First-principles data

Mo on Cu's site at the coherent twin boundary on (111) in copper (Cu) (Fm-3m) was studied in PBEsol on r2SCAN geometries (remark: not checked against measurements), where its segregation energy at the site closest to the fault plane (negative = bound) equals 0.064 eV and its segregation energy at the lowest-energy site near the fault (negative = bound) equals -0.012 eV.

Within HSE06 on r2SCAN geometries, an O atom (bonded to 3 In at 2.06 to 2.19 Å) in amorphous In-Ga-Zn-O (In:Ga:Zn = 4:1:1) (quenched, defect-free, sample ID 4) (remark: such values missed their lab check; a learned potential made the glass) is found to have a NQCC C_Q for ¹⁷O of 5.22 MHz.

Within RPBE//rev-vdW-DF2, N2H4 adsorbed on (CH3)3CN-precovered Mo(110) with 1.7 (CH3)3CN per nm² (surface cell area 1.75 nm²) (remark: the same calculation in rev-vdW-DF2 missed its lab check on clean surfaces) is found to have an adsorption energy (negative values indicate binding) of -0.78 eV.

the gas-phase dissociative electron attachment e⁻ + RuO2(OH)2 → RuO2(OH) + OH⁻ was studied in CCSD(T)//ωB97X-D3(BJ) (remark: not checked against measurements; some of this molecule's thresholds have a large triples correction), where its reaction threshold energy from thermochemistry at 0 K equals 1.06 eV.

Within transition-state theory on HSE06-D3(BJ)//r2SCAN+rVV10, MoF6 adsorbed on a full inhibitor layer of acetic acid (bound by AcOH + OH* → C2H3O2* + H2O; 5.4 per nm²), less one molecule per cell, on a-Al2O3 with an OH site density of 7.2 sites/nm² (in-plane cell area 1.11 nm², pressure of the gas 10 Pa) (remark: not checked against measurements; one patch of a glass that a learned potential made; the reference layer relaxed to a lower form; the slab has a lower form; with estimated vibrations) is found to have a log10 of the equilibrium fractional coverage by the intact molecule at 400 °C, ignoring reactions of -8.3.

the reaction Si2H6* → SiH3SiH2* + H* on Si-terminated CoSi2(111) precovered with 6.3 CH2CHCH2 per nm² (surface cell area 1.12 nm²) was studied in RPBE//rev-vdW-DF2 (remark: the surface itself rearranges; the search may have missed a lower arrangement of the layer; the barrier may be too low, as DFT didn't follow the whole path; a lower path may have been missed), where its apparent activation barrier, referenced to the gas-phase reactant equals 2.82 eV.

amorphous Ru50Zr50 with one added Al atom (relaxed from the largest voids, site-averaged) was studied in PBEsol on r2SCAN geometries (remark: not checked against measurements; a learned potential made the glass), where its E_sol (ref. bulk Al) equals -0.78 eV and its E_sol at the saddle point of the easiest hop, referenced to bulk Al equals 0.33 eV.

Mo replacing Hf (Mo_Hf) in monoclinic hafnia (μ_tot(q = +2) = 0 μB, μ_tot(q = +1) = 1 μB) was studied in r2SCAN (remark: from an extrapolated curve; such barriers missed their lab check, and real ones can be far lower), where its classical e⁻ capture barrier (CCD curve crossing, q_initial = +2) equals 1.42 eV.

P on In's site next to Si on In's site in zinc-blende InP (F-43m) (charge +1, Cs symmetry, local vibrational mode: the highest of 10 found about its light atoms, mainly a stretch of P-Si) was studied in r2SCAN (remark: the defect has a further local mode, which wasn't calculated; further local modes may be missing), where its Δω_harm (²⁸Si→³⁰Si at defect Si) equals -9.0 cm^-1.

Within r2SCAN+rVV10, the band of the rock of SiH2 bonded to Ge and Si (mixed with the rock of SiH3 bonded to Si; motion of the slab's own bonds; one mode per cell) at the reacting site after the step Si2H6(g) → Si2H5* + H* (at the two atoms of one dimer (bare Si and bare Ge)) on Si(001)-(2×1) surface terminated with hydrogen except at the reaction site (cell area 2.4 nm²) (remark: the product may have lower forms; less sure, as it couples to atoms that were held) is found to have a contribution of the assigned motion to the band of 40 %.

Ti on Ga's site in zinc-blende GaP (F-43m) (with the pure elements as reservoirs) was studied in HSE06 (remark: a hybrid suits this metal reservoir poorly; not checked against measurements), where its formation energy ΔEf with the Fermi level at the center of the bandgap equals 0.26 eV, its thermodynamically stable charge state at EF = E_VBM + Eg/2 equals 0.00 e, its defect formation energy of the +1 charge state for EF at the valence band edge equals -0.31 eV, its defect formation energy of the 0 charge state for EF at the valence band edge equals 0.26 eV and its defect formation energy of the -1 charge state for EF at the valence band edge equals 1.82 eV.

Within scalar-relativistic r2SCAN, the Be + Rb system (two neutral atoms in free space) (lowest state found, E_int/Vnn, with Vnn the nuclear repulsion energy) (remark: not checked against measurements) is found to have an interatomic screening function at 0.8 Å separation of 0.0354, an interatomic screening function at 0.9 Å separation of 0.0272, an interatomic screening function at 1 Å separation of 0.0206, an interatomic screening function at 1.1 Å separation of 0.0155, an interatomic screening function at 1.2 Å separation of 0.0117 and an interatomic screening function at 1.3 Å separation of 0.00883.